| Compound | Symmetry | System | Theory | Remark | Result |
|---|---|---|---|---|---|
| (1 3 2) Sc<sub>3</sub>Ag<sub>4</sub>Zn<sub>2</sub> surface | Cccm | - | r2SCAN+rVV10 | - | E<sub>surf</sub> 1.4 J m⁻² |
| hexagonal InGaO<sub>3</sub> | - | temperature: 300, mass of: Ga, mass: 190.0 | Boltzmann equation in r2SCAN, with Ga's mass set to 190 | - | directionally averaged κ<sub>L</sub> at 300 K from the r2SCAN phonon BTE with one element's mass altered 21.36 W m-1 K-1; largest eigenvalue of κ<sub>lat</sub> (r2SCAN, phonon BTE, T = 300 K, one element's mass altered) 22.64 W m-1 K-1; lattice thermal conductivity along the least conductive direction at 300 K (BTE, r2SCAN, one element's atomic mass modified) 18.79 W m-1 K-1; κ<sub>L</sub>,max/κ<sub>L</sub>,min at 300 K (r²SCAN, BTE, mass of one element modified) 1.20; isotopically pure average lattice thermal conductivity at 300 K (r2SCAN, BTE, one element's mass changed) 21.71 W m-1 K-1; mean fractional linewidth ⟨Γ/ω⟩ at T = 300 K from the phonon BTE (r2SCAN, one element assigned a different mass) 1.64 % |
| NiAsO<sub>3</sub> | P2<sub>1</sub>/c | - | r2SCAN+U | - | shear modulus of elasticity 32 GPa; elastic modulus 85 GPa |
| DyFe2Co2B | Cmm2, #35 | - | r2SCAN+DMFT at 600 K with a fixed double counting | - | relative resistivity variation (assumed scattering rate 1/τ → 0.1/τ) 3 %; S²σ (paramagnetic, DMFT, T = 600 K) 0.0 μW/(cm K²); paramagnetic DMFT electronic thermal conductivity at 600 K 11.1 W m-1 K-1 |
| NbBO4 | I41/amd | (112) surface | r2SCAN meta-GGA | - | E<sub>surf</sub> 1.0 J m⁻² |
| Na<sub>2</sub>ZnRhO<sub>4</sub> | P2/m | - | Boltzmann equation in r2SCAN | - | relative coherence contribution to the lattice thermal conductivity at 300 K (BTE, r2SCAN) 4.90 %; mode-averaged phonon linewidth normalized by frequency at 300 K with the r2SCAN meta-GGA 2.6 % |
| PrRh2P | Cmcm, #63 | - | r2SCAN meta-GGA | 4f moments left out | magnetic moment 0.0 μB per atom |
| Zn<sub>2</sub>SnGeN<sub>4</sub> | I-4 | temperature: 300 | r2SCAN meta-GGA | - | lattice thermal conductivity κ<sub>L</sub> in the c direction at 300 K from the phonon BTE with the r2SCAN functional 47.70 W m-1 K-1 |
| rock-salt BaO | - | - | Boltzmann equation in the hybrid HSE06 | - | phonon ⟨Γ/ω⟩ at 300 K (HSE06, BTE) 11.12 % |
| Cd<sub>2</sub>UO<sub>5</sub> | C2/c | - | DD-r2SCANH with spin-orbit coupling | - | DD-r²SCANH E<sub>g</sub>(min. direct) − E<sub>g</sub>(fundamental) 0.00 eV |
| (1 0 -1) NaAsTe<sub>2</sub> surface | C2 | - | r2SCAN+rVV10 | - | E<sub>surf</sub> 0.3 J m⁻² |
| MgHf2N3 | Pnma | (101) surface | r2SCAN meta-GGA | - | E<sub>surf</sub> 1.8 J m⁻² |
| U2RuC2 | I4/mmm | - | r2SCAN meta-GGA | - | calculated band gap 0.0 eV |
| Gd<sub>3</sub>CuO<sub>6</sub> | P-1 | - | r2SCAN+U | without LO-TO splitting | highest-frequency Γ mode without LO–TO splitting 639 cm-1 |
| HgCdTeSe | R3m | - | r2SCANh | - | magnetic moment 0.0 μB per atom |
| NiSb2O4 | P42/mbc | - | Boltzmann equation in the hybrid HSE06 | without scattering by spins | κ<sub>L</sub>,max/κ<sub>L</sub>,min (HSE06, 300 K) 1.59; HSE06 lattice thermal conductivity along the least conductive direction at 300 K 2.59 W m-1 K-1; average lattice thermal conductivity at 300 K from the Boltzmann transport equation (HSE06) 3.10 W m-1 K-1 |